monoclinic Co4Ge5 (P21/m, no. 11) by DFT-r2SCAN -> average Bader volume of Co 11.9 Å^3, average Bader volume of Ge 14.5 Å^3
Cu2TcCl6 (R-3) by r²SCAN+rVV10 -> average Bader volume of Cu 14.4 Å^3, average Bader volume of Tc 12.7 Å^3, average Bader volume of Cl 24.8 Å^3
Sc4CoPt2 (R-3m) by DFT-r2SCAN -> average Bader volume of Sc 11.4 Å^3, average Bader volume of Co 18.5 Å^3, average Bader volume of Pt 34.2 Å^3
monoclinic AcS4TiTl (P21/m, no. 11) by r²SCAN+rVV10 -> average Bader volume of Tl 31.3 Å^3, average Bader volume of Ac 24.5 Å^3, average Bader volume of Ti 9.9 Å^3, average Bader volume of S 31.7 Å^3
monoclinic C18H14N4S3 (C2/c, no. 15) by r²SCAN+rVV10 -> average Bader volume of C 9.4 Å^3, average Bader volume of H 6.6 Å^3, average Bader volume of N 15.2 Å^3, average Bader volume of S 25.2 Å^3
tetragonal MnPt4W (P4/mmm, no. 123) by DFT-r2SCAN -> average Bader volume of W 12.8 Å^3, average Bader volume of Mn 9.9 Å^3, average Bader volume of Pt 16.9 Å^3
triclinic AlGa7O12 (P-1, no. 2) by DFT-r2SCAN -> average Bader volume of Ga 7.8 Å^3, average Bader volume of Al 3.3 Å^3, average Bader volume of O 12.4 Å^3
orthorhombic Hf5ScZr6 (Cmmm, no. 65) by DFT-r2SCAN -> average Bader volume of Sc 13.5 Å^3, average Bader volume of Hf 26.0 Å^3, average Bader volume of Zr 22.1 Å^3
monoclinic Mo2Nb4Ta3 (C2/m, no. 12) by DFT-r2SCAN -> average Bader volume of Ta 17.6 Å^3, average Bader volume of Nb 16.9 Å^3, average Bader volume of Mo 18.1 Å^3
tetragonal AsCl3Sr2Yb (P4/mmm, no. 123) by r²SCAN+rVV10 -> average Bader volume of Sr 18.8 Å^3, average Bader volume of Yb 18.7 Å^3, average Bader volume of As 41.9 Å^3, average Bader volume of Cl 35.6 Å^3
CsUNpO6 (Imma) by r²SCAN+U -> average Bader volume of Cs 41.6 Å^3, average Bader volume of U 14.3 Å^3, average Bader volume of Np 15.2 Å^3, average Bader volume of O 17.0 Å^3
triclinic C14H23NOSi (P-1, no. 2) by r²SCAN+rVV10 -> average Bader volume of N 22.5 Å^3, average Bader volume of H 7.0 Å^3, average Bader volume of Si 4.1 Å^3, average Bader volume of C 9.0 Å^3, average Bader volume of O 14.5 Å^3